We ran ωB97M-V//r²SCAN+rVV10 on the etch step (*O)2SiF2 + HF(g) + NH3(g) → (*O)SiF3 + *OH + NH3(g) (HF breaking the Si-O back bond, with NH3 as the proton's relay; once the site has reacted with 1 HF) on amorphous SiO<sub>2</sub> surface with an OH density of 4.1 nm⁻² (initial Si site coordination: 2 F at 1.57/1.58 Å + 2 O at 1.59/1.61 Å, A<sub>cell</sub> = 1.45 nm²) (remark: r2SCAN+rVV10 missed its lab check on barriers; a higher saddle may lie on the way; one patch of a glass that a learned potential made; one site of one small amorphous model; the surface is metastable, as it has a lower form) and found that its barrier height measured from the adsorbed state is 0.58 eV, its transition-state energy relative to the separated reactants is -1.06 eV, its reverse barrier from an intermediate is 0.54 eV and its overall activation barrier including product desorption (maximum energy increase from any state to a subsequent one) is 1.04 eV.
We ran rev-vdW-DF2//r²SCAN+rVV10 on the reaction N-H* + Ta(NtBu)(NMe2)3 → N-Ta(NHtBu)(NMe2)3* (Ta(NtBu)(NMe2)3 = (tert-butylimido)tris(dimethylamido)tantalum) on a-Si<sub>3</sub>N<sub>4</sub> surface bearing 4.3 NH<sub>2</sub> groups and 4.3 NH groups per nm² (in-plane cell area 1.16 nm²) (remark: r2SCAN+rVV10 missed its lab check on barriers; crowded by its periodic images; its edge-sharing tetrahedra may be unusually reactive; one patch of a glass that a learned potential made; the slab has a lower form) and found that its barrier height measured from the adsorbed state is 0.69 eV.
When the reaction TiI4 → TiI3* + I* (opening one of the surface's Si-Si bonds) on Si(100) (2×1) reconstructed surface with every dimer atom capped by one H (in-plane cell area 1.18 nm²) is calculated with rev-vdW-DF2//r²SCAN+rVV10 (remark: r2SCAN+rVV10 missed its lab check on barriers), the barrier height measured from the adsorbed state is 1.37 eV and the transition-state energy relative to the separated reactants is 0.91 eV.
When the reaction O-H* + HfCp2Me2 → O-Hf(C5H5)2Me* + CH4 (first ligand exchange) on hydroxylated HfO<sub>2</sub> (monoclinic) (-111), 2.3 terminal + 2.3 bridging OH/nm^2 (in-plane supercell area 1.31 nm²) is calculated with HSE06-D3(BJ)//r²SCAN+rVV10 (remark: r2SCAN+rVV10 missed its lab check on barriers), the ΔE‡ (from the adsorbed state) is 0.40 eV, the transition-state energy relative to the separated reactants is -0.98 eV, the energy barrier of the reverse surface reaction, from adsorbed products is 2.12 eV and the effective energy barrier including the desorption step (largest climb from any state to any later state) is 0.40 eV.
We ran ωB97M-V//r²SCAN+rVV10 on the reaction C3H7O* + H2 → iPrOH + H* at a full inhibitor layer of isopropanol (bound by iPrOH + OH* → C3H7O* + H2O; 3.6 per nm²) on amorphous Al2O3 with 7.2 OH per nm² (1.11 nm² cell) (remark: r2SCAN+rVV10 missed its lab check on layers' densities and losses; one patch of a glass that a learned potential made; the slab has a lower form) and found that its barrier height measured from the adsorbed state is 1.84 eV, its transition-state energy relative to the separated reactants is 1.68 eV, its ΔE<sub>rxn</sub> (separated reactants → adsorbed products) is 1.53 eV, its E(separated products) − E(separated reactants) is 2.47 eV and its reaction energy for desorption of the gaseous product is 0.93 eV.
We ran HSE06-D3(BJ)//r²SCAN+rVV10 with a ωB97M-V cluster correction on the reaction Ge2H6(g) → GeH3* + GeH3* (dissociative adsorption; GeH3 goes to the Si atom and GeH3 to the Ge atom) at the two atoms of one dimer (bare Si and bare Ge) on H-terminated Si<sub>0.5</sub>Ge<sub>0.5</sub>(001)-(2×1) apart from the reaction site, pseudomorphically strained to Si (−2.0%) (in-plane supercell area 2.36 nm²) (remark: r2SCAN+rVV10 missed its lab check on barriers; a lower path may exist; one random arrangement of the alloy) and found that its ΔE‡ (from the adsorbed state) is 1.05 eV, its transition-state energy relative to the separated reactants is 0.31 eV and its max(E<sub>j</sub> − E<sub>i</sub>) over all states i and later states j of the reaction path is 1.05 eV.
We ran RPBE//r²SCAN+rVV10 on the reaction MoCp2H2 → C10H11Mo* + H* (by C-H scission; MoCp2H2 = bis(cyclopentadienyl)dihydridomolybdenum) on pristine Mo(110) (in-plane cell area 1.12 nm²) (remark: r2SCAN+rVV10 missed its lab check on barriers; the adsorbed molecule has a nearly broken bond) and found that its barrier height measured from the adsorbed state is 0.42 eV.
When the reaction C2H5* + H* → C2H6(g) (recombinative desorption) at the two atoms of one dimer (In-C2H5 and P-H) on otherwise bare InP(001)-(2×4) with surface heterodimers (in-plane supercell area 2.77 nm²) is calculated with r²SCAN+rVV10 (remark: this method missed its lab check on barriers; a higher saddle may lie on the way; the surface rearranged as it relaxed), the energy barrier is 1.49 eV and the energy barrier of the reverse surface reaction, from adsorbed products is 1.80 eV.